DFT results

## Li2SiO3 (space group Cmc2_1), +3.6% uniaxial strain along [010]
rigid-ion Morse (force field) results
E_strained − E_unstrained: 3.995 meV/atom
uniaxial tensile stress (negative in compression): 3.550 GPa

## CaMgP2Te3Se3 (space group P1)
rev-vdW-DF2 results
mean atomic volume: 28 Å^3/atom